Computed values

| Crystal | Symmetry | Case | Method | Result | expt. |
|---|---|---|---|---|---|
| hexagonal Re2N | P63/mmc, hexagonal | - | PBEsol | enthalpy of formation -0.11 eV atom⁻¹ | Re2N (phase not stated): formation enthalpy = 4.1 kJ/mol, or 0.014 eV/atom (298 K) |
| orthorhombic RuGa2 | Fddd, orthorhombic | temperature: 600, bands: hse06, carriers: holes, doping: 19 | perturbation theory (r2SCAN) | ε∞ (AMSET input) 24.6 | - |
| monoclinic Mg2Sn2AsP3 | C2, monoclinic | - | r2SCAN | electronic contribution to the dielectric constant from r2SCAN 8.49 | - |
| BeGeP2 | I-42d | - | r2SCANh, of the electrons alone, at long wavelengths | double refraction 0.004; refr. index 3.015 | - |